formula & space group & case & theory & remark & result \\
\hline
NaAl(SO$_{4}$)$_{2}$ & C2/m & - & DFT-r2SCAN & without LO-TO splitting & highest phonon wavenumber at q = 0 (without LO–TO splitting) 1323 cm⁻¹ \\
CdTlAs & P3m1 & - & DFT-r2SCAN & - & volumetric mass density 7.61 g/cm^3; E$_{coh}$ 2.08 eV/atom; density of states at the Fermi energy 0.098 per eV per atom \\
MgTeO$_{4}$ & Cmmm & - & r²SCAN+rVV10, averaged at 300 K & - & average hole effective mass 1.64 m_e \\
Mn$_{2}$O$_{3}$ & R$\bar{3}$ & - & DFT-HSE06 & - & net magnetic moment μ 0.00 μB per atom \\
Rb$_{2}$PoBr$_{6}$ & I4/m & - & DFT-HSE06 & - & theoretical bandgap energy 3.26 eV \\
SrPt$_{2}$P & P6$_{2}$22 & - & DFT-r2SCAN & - & width of the hyperbolic energy window 0.00 eV; chroma 6; L* value 75; a* (CIE 1976 L*a*b*) 2; color coordinate b* 5; plasma energy (minimum over polarisation directions) 2.47 eV \\
LiSe & P6$_{3}$/mmc & - & DFT-r2SCAN & - & net magnetic moment μ 0.00 μB per atom \\
Ti(N$_{3}$)Cl$_{3}$ & P$\bar{1}$ & - & r²SCAN+D4 & - & formation enthalpy -0.91 eV/atom \\
Mg$_{6}$PdAl$_{2}$ & P$\bar{6}$2m & wavelength: 532, thickness: 10 & PBE, for the best-conducting or the mean polarisation & - & lowest plasmon energy (best-conducting or mean polarization) 11.93 eV \\
Cs2BH4 & P3m1 & - & r²SCAN+rVV10 & - & formation enthalpy -0.38 eV/atom \\
CaMgGe & P4/nmm & - & r²SCAN with independent particles and G0W0's gap & on G0W0's gap & theoretical maximum solar cell efficiency for a film 500 nm thick 18.1 %; absorption coefficient at 1064 nm 4.63 per μm \\
ScZrRhPd & F-43m & - & linear response in PBEsol & - & λ 0.81 \\